First-principles data

| Compound | Symmetry | Theory | Remark | Result |
|---|---|---|---|---|
| triclinic Ca7Mn8Si17O48 | #1 | r2SCAN+U | - | enthalpy of formation -3.0 eV/atom |
| triclinic Pb2Hf4O11 | #2 | r²SCAN | - | bulk elastic modulus 110 GPa |
| CuTiRuO6 | Pc | r²SCAN | the magnetic order is undecided | net spin moment 0.1 μB/atom |
| trigonal RhSn4 | #152 | r²SCAN | - | D_calc 8.23 g/cm³; energy relative to the most stable decomposition products 25 meV atom⁻¹; cohesion energy 3.92 eV/atom; DOS(EF) 0.34 per eV per atom |